c-indium sesquioxide, N_i, charge +2, spin 1/2, about C1 symmetry, nucleus: In with 5 O at 2.11 to 2.16 Å, 3.28 Å from the atom with the most spin by PBEsol on HSE06 geometries (remark: the isotropic part lacks core polarization) => Fermi contact hyperfine parameter a of ¹¹⁵In 96.7 MHz, anisotropic ¹¹⁵In hyperfine interaction constant b (A∥ = a + 2b) 3.71 MHz